DFT results

- amorphous InGaZnO4, O atom (bonded to 2 In and 1 Ga; 3.11 Å from the defect) at an O vacancy (charge +2; the missing O was bonded to 2 In and 1 Zn; nearest metals In at 2.2 Å, Ga at 2.4 Å, Zn at 2.7 Å, Ga at 3.0 Å and In at 3.0 Å): r²SCAN (remark: such values missed their lab check; a learned potential made the glass) NQCC C_Q for ¹⁷O 5.81 MHz, asymmetry parameter of the nuclear quadrupole interaction 0.37